First-principles data

compound & symmetry & system & theory & result \\
\hline
CrTi6C4Al & P-6m2 & +1% biaxial strain in the (0001) plane, other dimensions held & DFT-PBE & average nearest-neighbour interatomic distance 2.239 Å; shortest bond length from Cr to its first coordination sphere 2.826 Å; maximum first-shell Cr–neighbour separation r_max 3.089 Å \\
Ga3AlO6 & Cm & +1.6% biaxial strain in the (001) plane, other dimensions held & DFT-PBEsol & average nearest-neighbour interatomic distance 1.850 Å; shortest bond length from Ga to its first coordination sphere 1.836 Å; maximum first-shell Ga–neighbour separation r_max 2.119 Å \\
SrSi2 & P4132 & +2.25% biaxial strain in the (001) plane, other dimensions held & DFT-PBEsol & average nearest-neighbour interatomic distance 2.694 Å; shortest bond length from Si to its first coordination sphere 2.412 Å; maximum first-shell Si–neighbour separation r_max 2.415 Å \\
Zn2Ge & Fd-3m & on the lattice of Au2Ge & DFT-PBEsol & average nearest-neighbour interatomic distance 2.881 Å; ⟨d_NN⟩ (Zn site, 6-fold coordination) 2.724 Å \\
PbTiO₂S & P4/mmm & keeping the PbHfO₂S lattice & DFT-PBE & average nearest-neighbour interatomic distance 2.341 Å; ⟨d_NN⟩ (Ti site, 4-fold coordination) 2.064 Å \\
SrPbZrTiO6 & F-43m & +3.6% biaxial strain in the (001) plane, other dimensions held & DFT-PBE & average nearest-neighbour interatomic distance 2.205 Å; shortest bond length from Zr to its first coordination sphere 2.101 Å; maximum first-shell Zr–neighbour separation r_max 2.156 Å \\
copper gallium oxide & R3m & [11̄00] axis strained by +1%, remaining dimensions unchanged & DFT-PBEsol & average nearest-neighbour interatomic distance 1.903 Å; shortest bond length from Cu to its first coordination sphere 1.953 Å; maximum first-shell Cu–neighbour separation r_max 1.959 Å \\
platinum palladium nickel silicide (PtPd₂NiSi₄) & Pm & [010] axis strained by +2.25%, remaining dimensions unchanged & DFT-PBE & average nearest-neighbour interatomic distance 2.405 Å; shortest bond length from Si to its first coordination sphere 2.378 Å; maximum first-shell Si–neighbour separation r_max 2.947 Å \\
NaTi₂CAs & P4mm & [100] axis strained by -3.6%, remaining dimensions unchanged & DFT-PBEsol & average nearest-neighbour interatomic distance 2.225 Å; shortest bond length from C to its first coordination sphere 2.032 Å; maximum first-shell C–neighbour separation r_max 2.074 Å \\
lithium vanadium oxide (Li₈VO₆) & R3̄ & (0001) biaxial strain, ε_∥ = +2%, ε_⊥ = 0 & DFT-PBE & average nearest-neighbour interatomic distance 1.953 Å; shortest bond length from Li to its first coordination sphere 1.917 Å; maximum first-shell Li–neighbour separation r_max 2.526 Å \\
silver bismuth chloride (AgBiCl₄) & - & nanosheet & DFT-PBEsol & average nearest-neighbour interatomic distance 2.689 Å; thickness excluding van der Waals radii 3.220 Å; a 3.970 Å; lattice constant b 7.035 Å; ⟨d_NN⟩ (Ag site, 6-fold coordination) 2.768 Å \\
platinum selenide (PtSe) & - & nanosheet & DFT (r2SCAN) & average nearest-neighbour interatomic distance 2.440 Å; thickness excluding van der Waals radii 3.860 Å; a 3.755 Å; ⟨d_NN⟩ (Se site, 3-fold coordination) 2.440 Å \\
hafnium tantalum niobium carbide (HfTa₂Nb₃C₆) & Cm & (100) biaxial strain, ε_∥ = +3%, ε_⊥ = 0 & DFT-PBEsol & average nearest-neighbour interatomic distance 2.261 Å; shortest bond length from Ta to its first coordination sphere 2.245 Å; maximum first-shell Ta–neighbour separation r_max 2.289 Å \\
Ba₂Ti₂Se₃Te₃ & P6̄m2 & keeping the Ba₂Zr₂Se₃Te₃ lattice & DFT-PBE & average nearest-neighbour interatomic distance 2.897 Å; ⟨d_NN⟩ (Ti site, 8-fold coordination) 2.853 Å \\
Bi₂InSbSe₆ & - & nanosheet & DFT-PBEsol & average nearest-neighbour interatomic distance 2.791 Å; thickness excluding van der Waals radii 6.822 Å; a 4.038 Å; lattice constant b 7.024 Å; average distance from the Se site to its first coordination shell 2.890 Å \\
iridium palladium silicide (IrPdSi₂) & Pmc2₁ & keeping the IrNiSi₂ lattice & DFT-PBE & average nearest-neighbour interatomic distance 2.378 Å; ⟨d_NN⟩ (Pd site, 10-fold coordination) 2.598 Å \\